Computed values

Formula & Symmetry & Case & Theory & Result \\
\hline
CaIn$_2$Se$_4$ (calcium indium selenide) & Pnma & - & HSE06+D3 & formation energy -1.11 eV/atom \\
Pt$_4$Zn$_{11}$Al intermetallic & I4/mmm & - & GGA-PBEsol & density 11.44 g/cm³; energy above competing phases 64 meV/atom; states at Fermi level 0.28 per eV per atom \\
Hf2Ru5Ga2 & P3m1 & (11-20) surface & r²SCAN & work function 4.43 eV \\
Sr$_2$Cu$_2$CdTiS$_6$ & P2$_1$/c & - & r²SCAN & theoretical band gap 0.41 eV \\